Computed values

Q: What does HSE give for interstitial hafnium (Hf(i)) in m-hafnia (charge +1, spin 1/2, about C1 symmetry, nucleus: Hf with 7 O at 2.11 to 2.47 Å and 2 Hf at 2.56 to 2.72 Å, part of the defect and with the most spin) (remark: hardly checked against measurements for such a metal; the orbital term is left out, and may be large; the isotropic part lacks core polarization)?
A: The isotropic ¹⁷⁷Hf hyperfine coupling a is 162 MHz and the axial ¹⁷⁷Hf hyperfine coupling b (A∥ = a + 2b) is 16.2 MHz.